Computed values

Q: What does r²SCAN with HSE06 band edges give for substitutional O on the P site in 2-MnP4 (#2) (on the 2i (0.3, 0.65, 0.42) site) (remark: further charges may be stable)?
A: The zero phonon line (hole capture at charge -3) is 1.06 eV, the relaxation energy (hole capture at charge -3) is 0.10 eV, the emission peak if radiative (hole capture at charge -3) is 0.95 eV and the emission width at 300 K (hole capture at charge -3) is 0.17 eV.

Q: What does r²SCAN with HSE06 band edges give for interstitial H in BeCN2 (I-4m2)?
A: The zero phonon line (electron capture at charge 0) is 2.59 eV, the relaxation energy (electron capture at charge 0) is 0.72 eV, the mean phonon energy (electron capture at charge 0) is 114 meV, the lower bound on the Huang Rhys factor (electron capture at charge 0) is 6.3, the classical barrier to nonradiative capture (electron capture at charge 0) is 1.22 eV and the emission peak if radiative (electron capture at charge 0) is 1.87 eV.